bond-breaking step CH3OH* → CH2OH* + H* on fluorine-precovered rhodium (111), 11.9 F nm⁻², A = 1.01 nm² | RPBE//rev-vdW-DF2 (remark: the barrier may be too high, as the path starts above the reactants' lowest state; only an estimate, as no saddle converged) | activation energy from the adsorbed reactant: 1.93 eV
CH3CH2I* → CH3CHI* + H* step on the (0001) facet of Ru precovered with 1.3 DMBD per nm², 1.59 nm² cell, dmbd: 2,3-dimethylbutadiene | RPBE//rev-vdW-DF2 (remark: only an estimate, as no saddle converged; further bonds break past the saddle; the top lies below the separated reactants or products) | activation energy from the adsorbed reactant: 1.10 eV | reverse activation barrier from the separately adsorbed products: -0.57 eV
N2O(ad) → N2(ad) + O(ad) on EtCp/Mo(110) (EtCp precoverage 2.3 × 10¹⁴ cm⁻²), A = 1.75 nm² | r2SCAN+rVV10//rev-vdW-DF2 (remark: the same calculation in rev-vdW-DF2 missed its lab check on clean surfaces' barriers; an adsorbed state may be short-lived; it may split as it lands) | activation energy from the adsorbed reactant: 0.09 eV
reaction Ir(C2H4)2(Cp)* → Ir(cyclo[CCHCHCHCH])(C2H4)2* + H* on Ir(111) precovered with 1.2 (Cp) per nm², A = 1.61 nm² | optB88-vdW//rev-vdW-DF2 (remark: the same calculation in rev-vdW-DF2 missed its lab check on clean surfaces' barriers) | activation energy from the adsorbed reactant: 0.40 eV